Task: estimate the r2SCAN meta-GGA result for Ba1 Ni1 P4 Pd1 (I-4m2) (-1% uniaxial deformation along [100]).
Answer: D(E) averaged from about 0.2 eV below to about 0.2 eV above EF 0.339 states/eV per atom, elastic strain energy -0.212 meV per atom and uniaxial stress (tension positive) 0.143 GPa

Task: estimate the r2SCAN+D3(BJ) result for 2H-NbS2 (P63/mmc) (biaxially strained by +2.25% in the (0001) plane).
Answer: D(E) averaged from about 0.2 eV below to about 0.2 eV above EF 0.981 states/eV per atom, elastic strain energy 14.13 meV per atom and mean in-plane stress σ∥ (positive = tensile) 5.247 GPa

Task: estimate the DFT (PBEsol) result for Cu3 Ni1 Pd1 (C2/c) (lattice parameters set to PdAuCu3 values).
Answer: D(E) averaged from about 0.2 eV below to about 0.2 eV above EF 0.772 states/eV per atom

Q: What does GAM give for Al2 Co2 Ni1 Ru1 (P3m1)?
A: The D(E) averaged from about 0.2 eV below to about 0.2 eV above EF is 0.855 states/eV per atom, the spin polarization near EF is -65.87 % and the largest atomic spin magnetic moment is 1.250 Bohr magnetons.

Task: estimate the AM05 result for Mo1 N1 (Pnma) (-0.8% uniaxial deformation along [001]).
Answer: D(E) averaged from about 0.2 eV below to about 0.2 eV above EF 0.398 states/eV per atom

Q: What does r2SCAN meta-GGA give for ordered Ta0.25Nb0.75As0.25P0.75 (Cm) (biaxially strained by -4.5% in the (001) plane)?
A: The D(E) averaged from about 0.2 eV below to about 0.2 eV above EF is 0.121 states/eV per atom, the elastic strain energy is 71.64 meV per atom and the mean in-plane stress σ∥ (positive = tensile) is -16.22 GPa.

Task: estimate the r2SCAN+rVV10 result for BaSrTa2O6 (P4/mmm).
Answer: D(E) averaged from about 0.2 eV below to about 0.2 eV above EF 0.244 states/eV per atom

Task: estimate the optPBE-vdW result for Co3 Ni4 Pd1 (Cm).
Answer: D(E) averaged from about 0.2 eV below to about 0.2 eV above EF 1.163 states/eV per atom, spin polarization near EF -74.03 % and largest atomic spin magnetic moment 1.702 Bohr magnetons

Q: What does r2SCAN-L give for Pd1 Sb3 Sc2 (P-4m2) (remark: doubtful)?
A: The D(E) averaged from about 0.2 eV below to about 0.2 eV above EF is 0.623 states/eV per atom.

Q: What does HSE06 hybrid DFT give for Bi1 Cu1 Sn1 (R-3m) (under an applied pressure of 6 GPa) (remark: doubtful)?
A: The D(E) averaged from about 0.2 eV below to about 0.2 eV above EF is 0.325 states/eV per atom.

Task: estimate the r2SCAN meta-GGA result for Cr4 Ta1 W4 (I4/mmm).
Answer: D(E) averaged from about 0.2 eV below to about 0.2 eV above EF 0.494 states/eV per atom, Voigt–Reuss–Hill shear modulus 124.1 GPa, VRH-averaged elastic modulus E 324.6 GPa, elastic constant C11 487.0 GPa, elastic constant C12 179.5 GPa and elastic constant C13 179.8 GPa

Task: estimate the OFR2 result for Al1 La1 O6 Pt1 (P312).
Answer: D(E) averaged from about 0.2 eV below to about 0.2 eV above EF 0.890 states/eV per atom

Task: estimate the DFT (PBEsol) result for Hf3NbCN2 (Imm2) (+1% uniaxial strain along [001], other dimensions held).
Answer: D(E) averaged from about 0.2 eV below to about 0.2 eV above EF 0.428 states/eV per atom, elastic strain energy 1.674 meV per atom and uniaxial stress (tension positive) 4.412 GPa

Q: What does rVV10 give for Ti2 V1 W3 (P4/mmm)?
A: The D(E) averaged from about 0.2 eV below to about 0.2 eV above EF is 1.397 states/eV per atom.

Task: estimate the DFT (PBEsol) result for Ba2 Hf1 O6 Ta1 (P4/mmm) (biaxially strained by -2% in the (110) plane).
Answer: D(E) averaged from about 0.2 eV below to about 0.2 eV above EF 0.219 states/eV per atom, elastic strain energy 15.43 meV per atom and mean in-plane stress σ∥ (positive = tensile) -9.008 GPa

Task: estimate the WC result for Au1 Pd1 (R-3m) (biaxially strained by +3% in the (11-20) plane).
Answer: D(E) averaged from about 0.2 eV below to about 0.2 eV above EF 0.716 states/eV per atom and avg. Fermi velocity vF 4.836 10⁵ m/s

Q: What does r2SCAN meta-GGA give for Ge4 Ir2 Ni1 Pt1 (Pm)?
A: The D(E) averaged from about 0.2 eV below to about 0.2 eV above EF is 0.192 states/eV per atom.

Task: estimate the PBEsol+SOC result for cubic Laves phase ScCo2 (lattice parameters set to UCo2 values).
Answer: D(E) averaged from about 0.2 eV below to about 0.2 eV above EF 1.284 states/eV per atom, largest atomic spin magnetic moment 0.912 Bohr magnetons and largest absolute orbital contribution to an atom's magnetic moment 0.060 Bohr magnetons

Q: What does MS0 give for Au1 Mg4 Pt1 Rh2 (R-3m) (biaxially strained by -0.5% in the (0001) plane)?
A: The D(E) averaged from about 0.2 eV below to about 0.2 eV above EF is 0.144 states/eV per atom.

Q: What does r2SCAN meta-GGA give for Al3 Hf3 Pd2 (P-62m)?
A: The D(E) averaged from about 0.2 eV below to about 0.2 eV above EF is 0.532 states/eV per atom.

Task: estimate the DFT (PBEsol) result for Co1 W3 (Fm-3m).
Answer: D(E) averaged from about 0.2 eV below to about 0.2 eV above EF 1.113 states/eV per atom, avg. Fermi velocity vF 2.514 10⁵ m/s, spin polarization near EF -13.98 % and largest atomic spin magnetic moment 1.077 Bohr magnetons

Q: What does DFT (PBEsol) give for C1 Y3 (R-3m) (under an applied pressure of 1 GPa)?
A: The D(E) averaged from about 0.2 eV below to about 0.2 eV above EF is 1.043 states/eV per atom and the avg. Fermi velocity vF is 1.971 10⁵ m/s.

Q: What does r2SCAN+SOC give for Fe1 Mo1 V2 (Fm-3m)?
A: The D(E) averaged from about 0.2 eV below to about 0.2 eV above EF is 0.396 states/eV per atom.

Q: What does rev-vdW-DF2 give for SiCAs2 (Pmn21)?
A: The D(E) averaged from about 0.2 eV below to about 0.2 eV above EF is 0.091 states/eV per atom.

Task: estimate the DFT-LDA result for gamma-TiCu (+2.25% shear, axes [001] and [100]).
Answer: D(E) averaged from about 0.2 eV below to about 0.2 eV above EF 0.582 states/eV per atom, avg. Fermi velocity vF 4.018 10⁵ m/s, elastic strain energy 2.151 meV per atom and shear stress τ 2.257 GPa

Task: estimate the OFR2 result for Gd2CuO4 (I4/mmm) (-2.4% uniaxial strain along [100]).
Answer: D(E) averaged from about 0.2 eV below to about 0.2 eV above EF 0.099 states/eV per atom, spin polarization near EF 3.14 % and largest atomic spin magnetic moment 6.639 Bohr magnetons

Task: estimate the LAK result for ordered NiGe0.5Si0.5 (P21/m) (biaxially strained by +2% in the (001) plane).
Answer: D(E) averaged from about 0.2 eV below to about 0.2 eV above EF 0.252 states/eV per atom

Task: estimate the rev-vdW-DF2 result for Se2 Sn1 Te2 Zr1 (P-3m1) (biaxially strained by -1.5% in the (0001) plane).
Answer: D(E) averaged from about 0.2 eV below to about 0.2 eV above EF 0.448 states/eV per atom, elastic strain energy 4.416 meV per atom and mean in-plane stress σ∥ (positive = tensile) -1.490 GPa

Q: What does r2SCAN+rVV10 give for Fe1 Si2 Ti2 (Immm)?
A: The D(E) averaged from about 0.2 eV below to about 0.2 eV above EF is 0.683 states/eV per atom.

Q: What does r2SCAN-L give for C15 ZrCo2 (biaxially strained by +1.5% in the (001) plane)?
A: The D(E) averaged from about 0.2 eV below to about 0.2 eV above EF is 1.316 states/eV per atom, the elastic strain energy is 5.080 meV per atom and the mean in-plane stress σ∥ (positive = tensile) is 4.157 GPa.

Task: estimate the MVS result for YFe2Ge2 (I4/mmm) (+1.5% biaxial strain in the (001) plane).
Answer: D(E) averaged from about 0.2 eV below to about 0.2 eV above EF 0.769 states/eV per atom, spin polarization near EF -59.66 % and largest atomic spin magnetic moment 2.551 Bohr magnetons

Q: What does DFT (PBEsol) give for Cu3 Ni1 Pt4 (P4/mmm) (+1.5% uniaxial deformation along [100])?
A: The D(E) averaged from about 0.2 eV below to about 0.2 eV above EF is 0.957 states/eV per atom, the spin polarization near EF is -25.82 %, the largest atomic spin magnetic moment is 0.789 Bohr magnetons, the elastic strain energy is 1.391 meV per atom and the uniaxial stress (tension positive) is 2.362 GPa.